DFT results

formula, space group, theory, remark, magnon velocity (minimum) [km s⁻¹]
Mg14ZnMnO16, Pmmm, DFT (r2SCAN), -, 0.36
VCuSb, I4/mmm, DFT (r2SCAN), "The state that began with all its spins parallel has lost its moments, and lies 64 meV per spin above this order in r2SCAN, which is far less than parallel spins do in the model. So its spins don't follow the model, and none of these values can be relied on", 58